Compound & System & Theory & Remark & Areal density of Al(film)–Zr(electrode) contacts [per nm²] & Minimum distance between Al in the film and Zr in the electrode [Å] & Mean contact distance d(Al_film–Zr_electrode) [Å] \\
\hline
short-circuited Zr(0001)/wurtzite AlN(0001)/Zr(0001) capacitor & 8 cation planes thick, hcp Zr strained to fit the film, single domain, at the interface that the polarization points toward & r²SCAN+rVV10 & not checked against measurements; an electrode reconstructed; an interface reacted & 36.0 & 3.04 & 3.04 \\